Fm-3m Ir(111) on R-3m Sb2Te3(0001) | r2SCAN+rVV10 | minimum interfacial distance 2.56 Å | interface dipole barrier 1.03 eV
Fm-3m Ag(111) on I-42d SiO2(001), fit 3 | r2SCAN+rVV10 | minimum interfacial distance 2.26 Å | interface dipole barrier -2.80 eV
Fm-3m Al(110)/Im-3 IrP$_3$(110) stack, lattice match 2 | r2SCAN+rVV10 | minimum interfacial distance 2.30 Å | interface dipole barrier 0.0549 eV
P6/mmm NbB2(0001) on Pnma SrTa2O6(100) | r2SCAN+rVV10 | minimum interfacial distance 1.97 Å | interface dipole barrier 0.993 eV
I41md TaAs(001) on P42/nmc ZrO2(001) | r2SCAN+rVV10 | minimum interfacial distance 2.02 Å | interface dipole barrier 0.529 eV
P63/mmc Sr(0001) on R-3 Zn2SiO4(12-3-1), fit 2 | r2SCAN+rVV10 | minimum interfacial distance 2.34 Å | interface dipole barrier -1.04 eV
Fm-3m Pt(100)/R-3m CuGaO$_2$(01-12) stack | r2SCAN+rVV10 | minimum interfacial distance 2.15 Å | interface dipole barrier 0.970 eV
Fm-3m Al(110)/R-3 Ba$_2$BiSbO$_6$(11-20) stack | r2SCAN+rVV10 | minimum interfacial distance 1.73 Å | interface dipole barrier 0.615 eV
Im-3m Na(110) on Pnma SrCaSi(100) | r2SCAN+rVV10 | minimum interfacial distance 3.14 Å | interface dipole barrier 1.28 eV
P6$_3$/mcm Zr$_5$Ge$_3$(10-10)/F-43m GaN(110) stack | r2SCAN+rVV10 | minimum interfacial distance 2.25 Å | interface dipole barrier -0.522 eV
P4$_2$/mnm IrO$_2$(110)/Amm2 BaTiO$_3$(100) stack | r2SCAN+rVV10 | minimum interfacial distance 1.91 Å | interface dipole barrier 0.646 eV
I-42d ZnGeAs2(100) on Fd-3m Si(100), fit 2 | r2SCAN+rVV10 | minimum interfacial distance 2.37 Å